First-principles data

r2SCAN+rVV10, with independent particles run on Sn3Te2Se (space group P-3m1, no. 164) finished: imaginary refractive index k of the film at 193 nm = 1.60, film RI at 193 nm = 1.30
r2SCAN+rVV10, with independent particles run on SrIr2Sn2 (space group P4/nmm, no. 129) finished: imaginary refractive index k of the film at 193 nm = 1.65, film RI at 193 nm = 1.95
r2SCAN, with independent particles run on MnCuZnGa (space group Pmmm, no. 47) finished: imaginary refractive index k of the film at 193 nm = 2.16, film RI at 193 nm = 1.35
r2SCAN, with independent particles run on Ti8Tl4CN3 (space group P-3m1, no. 164) finished: imaginary refractive index k of the film at 193 nm = 2.19, film RI at 193 nm = 1.52, absorber thickness for OD = 3 at λ = 193 nm = 50 nm
r2SCAN, with independent particles run on Ca5Bi3 (space group P6_3/mcm, no. 193) finished: imaginary refractive index k of the film at 193 nm = 1.73, film RI at 193 nm = 0.95
r2SCAN+U with the gap of HSE06, with independent particles run on Cu2Sc2O5 (space group Pna21) finished: imaginary refractive index k of the film at 193 nm = 0.41, film RI at 193 nm = 2.39
r2SCAN with the gap of HSE06, with independent particles run on thortveitite (scandium disilicate) finished: imaginary refractive index k of the film at 193 nm = 0.00, film RI at 193 nm = 2.11
r2SCAN, with independent particles run on MnCoSi4 (space group I4/m) finished: imaginary refractive index k of the film at 193 nm = 3.08, film RI at 193 nm = 1.69, absorber thickness for OD = 3 at λ = 193 nm = 34 nm
r2SCAN+rVV10, with independent particles run on graphite (carbon) (space group P6_3/mmc, no. 194) finished: imaginary refractive index k of the film at 193 nm = 0.83, film RI at 193 nm = 1.05
r2SCAN+rVV10, with independent particles run on Hf2CSb (space group P63/mmc) finished: imaginary refractive index k of the film at 193 nm = 2.13, film RI at 193 nm = 1.84, absorber thickness for OD = 3 at λ = 193 nm = 50 nm
r2SCAN, with independent particles run on YGeH (space group Cmcm, no. 63) finished: imaginary refractive index k of the film at 193 nm = 2.18, film RI at 193 nm = 1.37
r2SCAN, with independent particles run on Sc4CoPd3 (space group P4/mmm, no. 123) finished: imaginary refractive index k of the film at 193 nm = 2.30, film RI at 193 nm = 1.32, absorber thickness for OD = 3 at λ = 193 nm = 48 nm
r2SCAN with the gap of HSE06, with independent particles run on GeP4S7 (space group P-3m1) finished: imaginary refractive index k of the film at 193 nm = 2.21, film RI at 193 nm = 1.21
r2SCAN with the gap of HSE06, with independent particles run on CdAsP (space group I2_12_12_1, no. 24) finished: imaginary refractive index k of the film at 193 nm = 2.34, film RI at 193 nm = 1.56
r2SCAN+U with the gap of HSE06, with independent particles run on Cu6ScO8 (space group Fm-3m) finished: imaginary refractive index k of the film at 193 nm = 0.59, film RI at 193 nm = 1.86
r2SCAN, with independent particles run on V2Ru3Si (space group Cmmm, no. 65) finished: imaginary refractive index k of the film at 193 nm = 2.50, film RI at 193 nm = 1.32, absorber thickness for OD = 3 at λ = 193 nm = 44 nm
r2SCAN+rVV10, with independent particles run on Zr10In3Bi3 (space group P-62m, no. 189) finished: imaginary refractive index k of the film at 193 nm = 2.23, film RI at 193 nm = 1.87
r2SCAN, with independent particles run on Fe2Pd5 (space group I4/mmm) finished: imaginary refractive index k of the film at 193 nm = 1.65, film RI at 193 nm = 1.01, absorber thickness for OD = 3 at λ = 193 nm = 69 nm
r2SCAN, with independent particles run on Y6In2N (space group Fm-3m, no. 225) finished: imaginary refractive index k of the film at 193 nm = 1.92, film RI at 193 nm = 1.01, absorber thickness for OD = 3 at λ = 193 nm = 59 nm
r2SCAN, with independent particles run on GdIrGe2 (space group Immm) finished: imaginary refractive index k of the film at 193 nm = 2.27, film RI at 193 nm = 1.89, absorber thickness for OD = 3 at λ = 193 nm = 47 nm
r2SCAN with the gap of HSE06, with independent particles run on Sr3Ga4O9 (space group Cmm2, no. 35) finished: imaginary refractive index k of the film at 193 nm = 0.29, film RI at 193 nm = 2.04
r2SCAN, with independent particles run on GdMnSi (space group P4/nmm, no. 129) finished: imaginary refractive index k of the film at 193 nm = 1.94, film RI at 193 nm = 1.65, absorber thickness for OD = 3 at λ = 193 nm = 56 nm
r2SCAN with the gap of HSE06, with independent particles run on GeAs4S7 (space group P-3m1, no. 164) finished: imaginary refractive index k of the film at 193 nm = 1.94, film RI at 193 nm = 0.90
r2SCAN+rVV10 with the gap of HSE06, with independent particles run on TiV2O4 (space group Fd-3m, no. 227) finished: imaginary refractive index k of the film at 193 nm = 0.18, film RI at 193 nm = 2.16